compound & symmetry & theory & result \\
\hline
Ag(IO₃)₂ & P2₁ & r²SCAN & maximum local spin magnetic moment μ_spin within a sphere 0.48 μB; stabilization energy of the best altermagnetic state over the best competing magnetic state -3.7 meV per magnetic atom \\
K₃V₃O₈ & P3̄m1 & r²SCAN+U & maximum local spin magnetic moment μ_spin within a sphere 1.48 μB \\
SrCaFeNbO₆ & F4̄3m & r²SCAN+U & maximum local spin magnetic moment μ_spin within a sphere 4.00 μB \\
Ag₅Zn₂F₁₂ & C2/m & r²SCAN & maximum local spin magnetic moment μ_spin within a sphere 0.46 μB \\
BaMnIrP₂ & I4̄m2 & r²SCAN & maximum local spin magnetic moment μ_spin within a sphere 2.97 μB \\
szomolnokite (FeSO₄·H₂O) & C2/c & r²SCAN+U & maximum local spin magnetic moment μ_spin within a sphere 3.47 μB; stabilization energy of the best altermagnetic state over the best competing magnetic state -2.9 meV per magnetic atom \\
K₂Fe(SO₄)F₃ & Pbcn & r²SCAN+U & maximum local spin magnetic moment μ_spin within a sphere 4.01 μB; splitting between spin-up and spin-down bands averaged over the top 1 eV of filled states 0.001 eV; mean spin-splitting energy over the first 1 eV of the unoccupied bands 0.00 eV; stabilization energy of the best altermagnetic state over the best competing magnetic state 0.0 meV per magnetic atom \\
TiVPt2 & P4/mmm & r²SCAN & maximum local spin magnetic moment μ_spin within a sphere 1.80 μB \\
ThPa₄O₁₀ & R3̄m & r²SCAN & maximum local spin magnetic moment μ_spin within a sphere 0.66 μB \\
MnPd₈Zn₂ & C2/m & r²SCAN & maximum local spin magnetic moment μ_spin within a sphere 4.18 μB \\
FeRhSn₄ & I422 & r²SCAN & maximum local spin magnetic moment μ_spin within a sphere 2.67 μB \\
NiAs-type FeSb & P6₃/mmc & r²SCAN & maximum local spin magnetic moment μ_spin within a sphere 2.51 μB; stabilization energy of the best altermagnetic state over the best competing magnetic state -237 meV per magnetic atom \\
CoPd₂Pt₆ & P6̄m2 & r²SCAN & maximum local spin magnetic moment μ_spin within a sphere 2.30 μB \\
KCuZnF6 & Imma & r²SCAN & maximum local spin magnetic moment μ_spin within a sphere 1.17 μB; stabilization energy of the best altermagnetic state over the best competing magnetic state -1.8 meV per magnetic atom \\
NiTeO₄ & Imma & r²SCAN+U & maximum local spin magnetic moment μ_spin within a sphere 1.69 μB; stabilization energy of the best altermagnetic state over the best competing magnetic state -11 meV per magnetic atom \\
BiNi₂SnO₆ & R3 & r²SCAN+U & maximum local spin magnetic moment μ_spin within a sphere 1.70 μB \\